First-principles data

formula	space group	system	method	remark	result
4H-SiC	P63mc, #186	substitutional Cd impurity at the Si site	r²SCAN, against HSE06's band edges	-	defect's acceptor level, above the valence-band top 1.19 eV; defect's deepest level, from the nearer band edge 1.50 eV
Zr2ON2	C2/m, #12	substitutional Pb impurity at the Zr site	r²SCAN, against HSE06's band edges	-	defect's acceptor level, above the valence-band top 2.33 eV
BeSnAsP	Cc	Li on Be's site	a hydrogen-like model (on r²SCAN's band mass)	a hydrogen-like estimate	defect's acceptor level, above the valence-band top 0.03 eV; defect's deepest level, from the nearer band edge 0.03 eV
Cu2In2Te3S	C2	interstitial O	r²SCAN+rVV10, against HSE06's band edges	-	defect's acceptor level, above the valence-band top 0.49 eV; defect's deepest level, from the nearer band edge 0.49 eV
CuBC4N4	P-43m	interstitial F	r²SCAN, against HSE06's band edges	-	defect's acceptor level, above the valence-band top 2.69 eV; defect's deepest level, from the nearer band edge 2.14 eV
ordered ZnSe0.875S0.125	F-43m, #216	substitutional Sb impurity at the Se site	r²SCAN, against HSE06's band edges	-	defect's acceptor level, above the valence-band top 1.19 eV; defect's deepest level, from the nearer band edge 1.19 eV
MgMo2O7	P21/c, #14	interstitial C	r²SCAN, against HSE06's band edges	-	defect's acceptor level, above the valence-band top 4.46 eV; defect's deepest level, from the nearer band edge 2.20 eV
ZnAlPSe	R3m	Ge on P's site	r²SCAN, against HSE06's band edges	-	defect's acceptor level, above the valence-band top 1.04 eV; defect's deepest level, from the nearer band edge 1.04 eV
ordered Sc0.25Al0.75N	Amm2, #38	substitutional Zn impurity at the Al site	r²SCAN, against HSE06's band edges	-	defect's acceptor level, above the valence-band top 1.23 eV; defect's deepest level, from the nearer band edge 1.23 eV
Ag2CdSiTeS3	Cm, #8	substitutional C impurity at the S site	r²SCAN, against HSE06's band edges	-	defect's acceptor level, above the valence-band top 0.79 eV; defect's deepest level, from the nearer band edge 0.70 eV; peak of the defect's emission 0.62 eV; defect's classical barrier to capture 0.55 eV
MgZnSn2As4	I-4, #82	substitutional Al impurity at the Sn site	a hydrogen-like model (on r²SCAN+rVV10's band mass)	a hydrogen-like estimate	defect's acceptor level, above the valence-band top 0.02 eV; defect's deepest level, from the nearer band edge 0.02 eV
Hf2ON2	P1, #1	O self-interstitial	r²SCAN, against HSE06's band edges	-	defect's acceptor level, above the valence-band top 0.59 eV; defect's deepest level, from the nearer band edge 0.59 eV
BeSiAsP	Cc	Si on P's site	r²SCAN, against HSE06's band edges	-	defect's acceptor level, above the valence-band top 0.27 eV; defect's deepest level, from the nearer band edge 0.27 eV
Al2CO	R-3m, #166	interstitial S	r²SCAN, against HSE06's band edges	-	defect's acceptor level, above the valence-band top 1.10 eV; defect's deepest level, from the nearer band edge 0.66 eV
ordered In0.25Ga1.75O3	P-1, #2	substitutional Hg impurity at the In site	r²SCAN, against HSE06's band edges	-	defect's acceptor level, above the valence-band top 1.82 eV; defect's deepest level, from the nearer band edge 1.82 eV
stannite Cu2HgSnS4	-	interstitial P	a hydrogen-like model (on r²SCAN's band mass)	a hydrogen-like estimate	defect's acceptor level, above the valence-band top 0.04 eV; defect's deepest level, from the nearer band edge 0.04 eV
Ag2SiSe3	Cmc21	Co on Si's site	r²SCAN+rVV10, against HSE06's band edges	-	defect's acceptor level, above the valence-band top 0.44 eV; defect's deepest level, from the nearer band edge 0.44 eV
ZnBe3Se4	P-43m	Cu on Zn's site	r²SCAN, against HSE06's band edges	-	defect's acceptor level, above the valence-band top 1.43 eV; defect's deepest level, from the nearer band edge 1.43 eV
Ba3TaAs3O	Pnma, #62	substitutional Si impurity at the As site	r²SCAN+rVV10, against HSE06's band edges	-	defect's acceptor level, above the valence-band top 0.75 eV; defect's deepest level, from the nearer band edge 0.75 eV
Cu2CdGeSe2S2	C2, #5	substitutional Ag impurity at the Cd site	a hydrogen-like model (on r²SCAN's band mass)	a hydrogen-like estimate	defect's acceptor level, above the valence-band top 0.05 eV; defect's deepest level, from the nearer band edge 0.05 eV
orthorhombic BaSiO3	-	substitutional Ga impurity at the Si site	r²SCAN, against HSE06's band edges	-	defect's acceptor level, above the valence-band top 1.81 eV; defect's deepest level, from the nearer band edge 1.81 eV
La3SnO6	R-3, #148	substitutional Na impurity at the La site	r²SCAN, against HSE06's band edges	-	defect's acceptor level, above the valence-band top 1.66 eV; defect's deepest level, from the nearer band edge 1.65 eV
Ag2Al2Se3S	C2	Ni on Al's site	r²SCAN, against HSE06's band edges	-	defect's acceptor level, above the valence-band top 1.07 eV; defect's deepest level, from the nearer band edge 1.07 eV
ordered Mg0.8Cd0.2Se	P3m1, #156	substitutional Na impurity at the Cd site	r²SCAN+rVV10, against HSE06's band edges	-	defect's acceptor level, above the valence-band top 0.59 eV; defect's deepest level, from the nearer band edge 0.59 eV; peak of the defect's emission 1.14 eV; defect's classical barrier to capture 0.36 eV